Computed values

r²SCAN predicts that the Fe3AlSi2 (10-12) surface (space group P-3m1) (without spin polarization) has a surface energy of 2.46 J/m2.